Formula & Space group & System & Functional & Remark & Result \\
\hline
V2TiSi2C5 & P3m1 & -0.5% biaxial strain in the (0001) plane & r2SCAN & doubtful: the average over energy may be far from the value at the Fermi level itself, and can even change the other way & near-Fermi-level density of states (DOS, window half-width ≈ 0.2 eV) 0.402 states/eV per atom \\
Se₄SrY₂ & P2/m & - & PBEsol & - & bulk elastic modulus 43 GPa \\
CIN & Pmmn & - & rVV10 & doubtful: it relaxed to a cell whose proportions differ from the given one's by over 8% & computed minimum direct band gap 3.589 eV \\
MgSeTe₄Zn₄ & R3m & - & PET-OMat-S+D3(BJ) (machine-learned potential) & - & formation energy from the elements -0.50 eV per atom \\